First-principles data

At the r2SCAN-D4/SMD//B3LYP-D4 with no outer waters level, the aqueous conversion of [Mg(C3H2O4)(OH)(H2O)3]⁻ (octahedral, singlet, ligand bound by 2 carboxyl O) to [Mg(C3H2O4)(OH)(H2O)4]⁻ (octahedral, singlet, ligand bound by 1 carboxyl O) (balanced by liquid water; ligand, in any protonation state: malonate) (remark: not checked against measurements) shows a ΔG°(25 °C) of 11.2 kJ mol⁻¹.
According to r2SCAN+rVV10 + harmonic transition-state theory on rescaled rev-vdW-DF2 geometries and vibrations, N diffusing outward at the Ni(111) surface in the ferromagnetic state (N adlayer at 4.2 at./nm² (2 at./cell), only the most weakly held atom starting below the surface, from its energetically preferred site within a depth of 2.15 Å to its preferred surface site) (remark: not checked against measurements; the saddle leads to a state with another adatom moved) has a log10 k (k in s⁻¹) at 200 °C of 8.9, a log10 k (k in s⁻¹) at 300 °C of 9.6 and a log10 k (k in s⁻¹) at 400 °C of 10.2.
According to DFT-PBEsol, N interstitial at the 1/3⟨11-20⟩{1-100} edge dislocation in titanium (Ti) (space group P63/mmc, no. 194) (b = 1/3⟨11-20⟩, ξ ∥ [0001], gliding on (1-100), periodic images of the defect 9.2 Å apart along the line) (remark: the same calculation in r2SCAN missed its lab check in other metals) has a defect–dislocation binding energy, positive for attraction of 0.11 eV.
At the DFT-HSE06 level, substitutional Re on the Al site in ordered In0.25Al0.75P (space group P-43m, no. 215) (ordered alloy) (remark: spin-orbit coupling matters here, and is left out; less sure for a partly filled d or f shell; a charge may not be stable; the host's gap may be too narrow) shows a trap level Et − Ev (2+/+) of 0.27 eV and a trap depth Ec − Et (2+/+) of 2.13 eV.
At the DFT-r2SCAN level, Mo diffusing interstitially in ditungsten nitride (W2N) (space group I41/amd, no. 141) shows a Q_Bader(Mo), lowest-energy state of -0.03 e, a magnetic moment of Mo in the lowest-energy state of 0 μ_B, a relaxation volume in the lowest-energy state of 23.6 Å^3, a shortest Mo–W interatomic distance in the most stable configuration of 2.34 Å and a shortest Mo–N interatomic distance in the most stable configuration of 2.49 Å.
According to r2SCAN-D4//rev-vdW-DF2, solid Cu(C11H19O2)(C8H18Si2) (C11H19O2 has SMILES CC(C)CC(=O)C=C([O-])C(C)(C)C, C8H18Si2 has SMILES C[Si](C)(C)C#C[Si](C)(C)C) (molecular crystal, space group P21/c, Z = 4 in the primitive cell) (remark: the same calculation in rev-vdW-DF2 missed its lab check on differences between like compounds; melting and decomposition are ignored; this method overstates metal-organics' vapor pressures, on average over tenfold; a very soft mode may overstate the entropy and pressure) has a log10 of the vapor pressure in Pa at 25 °C of -1.5 and a log10 of the vapor pressure in Pa at 75 °C of 1.6.
According to DFT-HSE06, substitutional Mn on the Ga site in monoclinic gallium oxide (charge -1, spin 5/2, on the Ga site with 6 O at a mean 2.00 Å, about Cs symmetry, nucleus: O with 2 Ga at 1.80 Å and 1 Mn at 2.06 Å, 2.06 Å from the atom with the most spin) has a ¹⁷O principal hyperfine coupling constant (smallest in magnitude) of -9.30 MHz, a principal component of A(¹⁷O) with the second-largest magnitude of -10.1 MHz, a principal component of A(¹⁷O) with the largest absolute value of -12.3 MHz and a core-polarisation term of the isotropic ¹⁷O HFCC of 0.55 MHz.
According to HSE06 on r2SCAN geometries, an O atom (bonded to 3 In and 1 Ga; 3.64 Å from the defect) at interstitial H (charge -1; as H on metal; nearest metals Ga at 1.7 Å, In at 2.2 Å, In at 2.8 Å, Ga at 2.9 Å and Ga at 3.1 Å) in amorphous oxide of In and Ga in the atomic ratio 2:1 (remark: such values missed their lab check; a learned potential made the glass; the structure isn't a minimum in HSE06; usually not the lowest form at this charge) has a ¹⁷O NMR quadrupolar coupling parameter C_Q of -3.52 MHz.